First-principles data

β-Si3N4(0001) surface without terminating groups, etch step *Si + *NH2 + HBr(g) → *Si-Br + NH3(g) (HBr turning NH2 into NH3; once the site has reacted with 2 HBr), lateral cell size: 1.50 nm² / r2SCAN+rVV10 (remark: the surface is metastable, as it has a lower form) / TS Hirshfeld charge (reacting Br atom) 0.21 e / TS Hirshfeld charge (reacting H atom) 0.09 e